Calculated properties

FePt2Pd (Pmmm), on the lattice of FePt2Ni
functional: DFT (r2SCAN)
magnetic moment per atom: 1.04 Bohr magnetons per atom

tetragonal Co$_{15}$FeNi$_4$ (P4/mmm), at 2.5 GPa
functional: DFT (PBEsol)
magnetic moment per atom: 1.45 Bohr magnetons per atom

tetragonal Al$_3$Fe$_4$Mn (P4/mmm)
functional: DFT (PBEsol)
remark: doubtful: the run may have ended in a false, metastable or unconverged electronic or spin state
magnetic moment per atom: 0.25 Bohr magnetons per atom

monoclinic C$_4$H$_{12}$CuN$_2$O$_4$ (P2$_1$/c)
functional: PBEsol+D3(BJ)
magnetic moment per atom: 0.04 Bohr magnetons per atom

tetragonal Ba$_2$CuFeO$_3$S (P4/nmm), -3.6% biaxial strain parallel to (100)
functional: mBEEF
magnetic moment per atom: 0.62 Bohr magnetons per atom

monoclinic BiCa$_2$FeO$_6$ (C2/m)
functional: DFT-LDA
remark: not the ground state
magnetic moment per atom: 0.29 Bohr magnetons per atom

triclinic C$_{14}$H$_{10}$Cl$_4$FeO$_2$S$_7$ (P$\bar{1}$), at 4 GPa
functional: vdW-DF-cx
magnetic moment per atom: 0.13 Bohr magnetons per atom

rhombohedral C$_2$FeO$_6$Pb (R$\bar{3}$m)
functional: DFT (r2SCAN)
magnetic moment per atom: 0.40 Bohr magnetons per atom

rhombohedral Bi$_2$FeO$_6$Sr (R3), +3% axial strain in the [0001] direction
functional: hybrid DFT (HSE06)
magnetic moment per atom: 0.40 Bohr magnetons per atom

tetragonal AlCo$_4$Fe$_2$Ge (P4/nmm)
functional: DFT (PBEsol)
magnetic moment per atom: 1.32 Bohr magnetons per atom

tetragonal MgMnSi (P4/nmm), ε = +2.4% along [001], all other strain components zero
functional: hybrid DFT (HSE06)
magnetic moment per atom: 1.09 Bohr magnetons per atom

Sn4FeAl2O (#164)
functional: DFT (PBEsol)
magnetic moment per atom: 0.24 Bohr magnetons per atom

L12 InNi$_3$, (111)-layered antiferromagnetic order
functional: DFT (PBEsol)
magnetic moment per atom: 0.00 Bohr magnetons per atom

monoclinic Ca$_2$O$_6$RhZn (C2/m), at 10 GPa
functional: hybrid DFT (HSE06)
magnetic moment per atom: 0.30 Bohr magnetons per atom

B2 MnNi, +1% biaxial strain parallel to (001)
functional: hybrid DFT (HSE06)
magnetic moment per atom: 2.50 Bohr magnetons per atom

cubic AlFe$_4$Hf (F$\bar{4}$3m), parallel magnetic moments
functional: DFT (r2SCAN)
magnetic moment per atom: 1.26 Bohr magnetons per atom